Task: estimate the WC result for a Se_Te center (5-fold site) in a sheet of LaTe3 (1/24 substitution).
Answer: electronic density of states near the Fermi level (within about 0.4 eV) 0.267 states/eV per atom

Task: estimate the r2SCAN+rVV10 result for an ordered AlP0.4As0.6(1 0 0) slab (space group I-4m2, no. 119) (film 4.0 angstroms in thickness).
Answer: computed smallest direct gap 2.488 eV

Task: estimate the DFT (PBEsol) result for the (100) surface of Zn3SSe2 (space group Cmc21) (5.9 Å film).
Answer: CBM depth below vacuum 3.60 eV

Task: estimate the PBE+D3(BJ) result for MgO4Sn3 (space group Cm, no. 8).
Answer: atomic volume 16.0 Å³ per atom

Task: estimate the DFT (PBE) result for zinc-blende CdS.
Answer: unit cell dimension a 5.916 Å, calculated density 4.635 g/cc, average distance from each atom to its closest neighbor 2.562 Å and shortest interatomic distance 2.562 Å
When CdS (F-43m) is measured, a = 5.83 Å (cF8) and the density is 4.82 g/cm³ (cubic).

Q: What does DFT (PBEsol) give for the (001) surface of Co3B (space group Pnma) (6.5 Å film)?
A: The work function is 5.08 eV.

Task: estimate the DFT (r2SCAN) result for an ordered Zr0.5Ti0.5Si2(0 1 0) slab (space group Amm2, no. 38) (film 9.0 angstroms in thickness).
Answer: electronic density of states near the Fermi level (within about 0.2 eV) 0.482 states/eV per atom

Task: estimate the DFT (LDA) result for a Bi_Te center (site 3 of 3) in ordered RbTe0.5S0.5 (space group P3, no. 143) (1/9 substitution).
Answer: total spin moment m_s of the cell 1 μB and maximum atom-resolved spin moment 0.666 μB